Calculated properties

Compound; Case; Method; Remark; m*_opt (holes) [m_e]; Unscreened free-carrier plasma energy [eV]
2H-MoSe2 (P63/mmc) with a substitutional Ta_Mo density of 5.0×10²⁰ cm⁻³ (3.12% of the Mo sublattice); bulk layered crystal, periodic array of neutral dopants, at the undoped r2SCAN+rVV10 lattice, no spin-orbit coupling; LAK on r2SCAN+rVV10 geometries; "the same calculation in HSE06 missed its lab check; the sampled k-points may miss some valleys"; 1.03; 0.824
SiGe:Tl (F-43m, [Tl] = 1.5×10²¹ cm⁻³, 6.25% of the Ge sublattice); ordered alloy, periodic array of neutral dopants, at the undoped r2SCAN lattice, no spin-orbit coupling; HSE06 on r2SCAN geometries; "this method missed its lab check; the mass is rough, as the band is strongly mixed"; 0.346; 2.42
2H polytype of WSe2 (P63/mmc) with niobium replacing 12.5% of the tungsten (2.0×10²¹ dopant atoms per cm³); bulk layered crystal, periodic array of neutral dopants, at the undoped r2SCAN+rVV10 lattice, no spin-orbit coupling; HSE06 on r2SCAN+rVV10 geometries; "this method missed its lab check; the sampled k-points may miss some valleys"; 0.827; 1.83
2H-MoTe2 (P63/mmc) with As on 2.08% of the Te sites (5.4×10²⁰ cm⁻³); bulk layered crystal, periodic array of neutral dopants, at the undoped r2SCAN+rVV10 lattice, no spin-orbit coupling; r2SCAN on r2SCAN+rVV10 geometries; "the same calculation in HSE06 missed its lab check; the mass is rough, as the band is strongly mixed; the sampled k-points may miss some valleys"; 1.03; 0.849
2H-WSe2 (P63/mmc) with a substitutional As_Se density of 6.7×10²⁰ cm⁻³ (2.08% of the Se sublattice); bulk layered crystal, periodic array of neutral dopants, at the undoped r2SCAN+rVV10 lattice, no spin-orbit coupling; HSE06 on r2SCAN+rVV10 geometries; "this method missed its lab check; the sampled k-points may miss some valleys"; 0.782; 1.09
P-4m2 phase of Si3Ge with aluminum substituted for 1.56% of its germanium atoms (1.9×10²⁰ dopants per cm³); ordered alloy, periodic array of neutral dopants, at the undoped r2SCAN lattice, no spin-orbit coupling; LAK on r2SCAN geometries; the same calculation in HSE06 missed its lab check; 0.337; 0.878
2H-MoS2 (P63/mmc) with As on 1% of the S sites (3.7×10²⁰ cm⁻³); bulk layered crystal, periodic array of neutral dopants, at the undoped r2SCAN+rVV10 lattice, no spin-orbit coupling; r2SCAN on r2SCAN+rVV10 geometries; the same calculation in HSE06 missed its lab check; 0.811; 0.792
SiGe (F-43m) with B replacing 3.7% of the Si atoms (8.7×10²⁰ cm⁻³); ordered alloy, periodic array of neutral dopants, at the undoped r2SCAN lattice, no spin-orbit coupling; r²SCAN; the same calculation in HSE06 missed its lab check; 0.325; 1.92
2H-WSe2 (P63/mmc) with a substitutional Nb_W density of 5.0×10²⁰ cm⁻³ (3.12% of the W sublattice); bulk layered crystal, periodic array of neutral dopants, at the undoped r2SCAN+rVV10 lattice, no spin-orbit coupling; TASK on r2SCAN+rVV10 geometries; "the same calculation in HSE06 missed its lab check; the sampled k-points may miss some valleys"; 0.856; 0.901
P-4m2 phase of Si3Ge with gallium substituted for 2.08% of its silicon atoms (7.5×10²⁰ dopants per cm³); ordered alloy, periodic array of neutral dopants, site beside 2 Si and 2 Ge, at the undoped r2SCAN lattice, site symmetry mm2, no spin-orbit coupling; r²SCAN; "the same calculation in HSE06 missed its lab check; another form is close in energy, and other methods may prefer it"; 0.346; 1.73
InP (F-43m) with Si replacing 1.56% of the P atoms (3.1×10²⁰ cm⁻³); periodic array of neutral dopants, at the undoped r2SCAN+rVV10 lattice, no spin-orbit coupling; LAK on r2SCAN geometries; "the same calculation in HSE06 missed its lab check; the mass is rough, as the band is strongly mixed"; 0.619; 0.826
SiGe:B (F-43m, [B] = 1.5×10²¹ cm⁻³, 6.25% of the Ge sublattice); ordered alloy, periodic array of neutral dopants, at the undoped r2SCAN lattice, no spin-orbit coupling; LAK on r2SCAN geometries; the same calculation in HSE06 missed its lab check; 0.369; 2.34